We ran r2SCAN+rVV10 on C$_{7}$H$_{7}$N$_{3}$O$_{2}$S (P$\bar{1}$) and found that its shear modulus is 4.8 GPa, its Young's modulus E is 13.0 GPa, its negative ratio of transverse to axial strain is 0.35, its crystal density is 1.61 g cm⁻³, its B is 11.8 GPa and its universal anisotropy index A^U is 6.7.

We ran r2SCAN+U on Ba2Pr2Co4O11 (P2/m) and found that its shear modulus is 76.0 GPa, its Young's modulus E is 194 GPa, its negative ratio of transverse to axial strain is 0.27, its crystal density is 6.70 g cm⁻³, its B is 142 GPa and its universal anisotropy index A^U is 0.12.

We ran DFT (r2SCAN) on Sr$_{3}$SeO$_{6}$ (R$\bar{3}$) and found that its shear modulus is 35.6 GPa, its Young's modulus E is 96.8 GPa, its negative ratio of transverse to axial strain is 0.36, its crystal density is 5.25 g cm⁻³, its B is 116 GPa and its universal anisotropy index A^U is 4.0.

When Sr$_{3}$Pd$_{2}$P$_{3}$ (Cmcm) is calculated with DFT (r2SCAN), the shear modulus is 39.7 GPa, the Young's modulus E is 99.6 GPa, the negative ratio of transverse to axial strain is 0.26, the crystal density is 5.19 g cm⁻³, the B is 67.9 GPa and the universal anisotropy index A^U is 0.11.

Experimentally, NaO2 (Fm-3m) has a density of 2.2 g/cm³. When NaO$_{2}$ (Pbca) is calculated with DFT (r2SCAN), the shear modulus is 15.9 GPa, the Young's modulus E is 41.7 GPa, the negative ratio of transverse to axial strain is 0.31, the crystal density is 2.39 g cm⁻³, the B is 36.3 GPa and the universal anisotropy index A^U is 0.77.

We ran DFT (r2SCAN) on Y$_{5}$Co$_{2}$Bi (I4/mcm) and found that its shear modulus is 24.9 GPa, its Young's modulus E is 65.1 GPa, its negative ratio of transverse to axial strain is 0.31, its crystal density is 6.32 g cm⁻³, its B is 55.9 GPa and its universal anisotropy index A^U is 0.87.

We ran DFT (r2SCAN) on La$_{4}$Zn$_{2}$O (I4/mmm) and found that its shear modulus is 22.4 GPa, its Young's modulus E is 59.5 GPa, its negative ratio of transverse to axial strain is 0.33, its crystal density is 6.18 g cm⁻³, its B is 57.8 GPa and its universal anisotropy index A^U is 0.88.

When Ba$_{4}$YZn$_{5}$ (P4/mmm) is calculated with DFT (r2SCAN), the shear modulus is 18.1 GPa, the Young's modulus E is 44.7 GPa, the negative ratio of transverse to axial strain is 0.24, the crystal density is 5.16 g cm⁻³, the B is 28.1 GPa and the universal anisotropy index A^U is 0.24.

We ran r2SCAN+rVV10 on Mg2ZnBi2 (P3m1) and found that its shear modulus is 16.8 GPa, its Young's modulus E is 44.7 GPa, its negative ratio of transverse to axial strain is 0.33, its crystal density is 6.76 g cm⁻³, its B is 44.2 GPa and its universal anisotropy index A^U is 0.70.

When Hf$_{6}$PtSn$_{2}$ (P$\bar{6}$2m) is calculated with DFT (r2SCAN), the shear modulus is 63.9 GPa, the Young's modulus E is 165 GPa, the negative ratio of transverse to axial strain is 0.29, the crystal density is 13 g cm⁻³, the B is 132 GPa and the universal anisotropy index A^U is 0.72.

When Sr$_{4}$Mg$_{3}$Rh$_{2}$ (C2/m) is calculated with DFT (r2SCAN), the shear modulus is 13.9 GPa, the Young's modulus E is 35.5 GPa, the negative ratio of transverse to axial strain is 0.28, the crystal density is 3.80 g cm⁻³, the B is 26.2 GPa and the universal anisotropy index A^U is 0.88.

When Ca2Pd2Sn (C2/c) is calculated with DFT (r2SCAN), the shear modulus is 24.5 GPa, the Young's modulus E is 65.4 GPa, the negative ratio of transverse to axial strain is 0.33, the crystal density is 5.99 g cm⁻³, the B is 65.1 GPa and the universal anisotropy index A^U is 0.26.

We ran DFT (r2SCAN) on CuZn$_{13}$ (C2/m) and found that its shear modulus is 20.8 GPa, its Young's modulus E is 58.2 GPa, its negative ratio of transverse to axial strain is 0.40, its crystal density is 7.68 g cm⁻³, its B is 93.7 GPa and its universal anisotropy index A^U is 0.72.

We ran DFT (r2SCAN) on Y3Zn3Si (Imm2) and found that its shear modulus is 44.2 GPa, its Young's modulus E is 110 GPa, its negative ratio of transverse to axial strain is 0.25, its crystal density is 5.30 g cm⁻³, its B is 71.6 GPa and its universal anisotropy index A^U is 0.48.

We ran DFT (r2SCAN) on Mg$_{2}$Zn$_{7}$ (R$\bar{3}$m) and found that its shear modulus is 37.7 GPa, its Young's modulus E is 97.1 GPa, its negative ratio of transverse to axial strain is 0.29, its crystal density is 5.87 g cm⁻³, its B is 76.4 GPa and its universal anisotropy index A^U is 0.58.

When Ba$_{2}$Ni$_{4}$Ga$_{3}$Sn (P$\bar{4}$m2) is calculated with DFT (r2SCAN), the shear modulus is 19.9 GPa, the Young's modulus E is 53.7 GPa, the negative ratio of transverse to axial strain is 0.35, the crystal density is 7.00 g cm⁻³, the B is 55.9 GPa and the universal anisotropy index A^U is 0.96.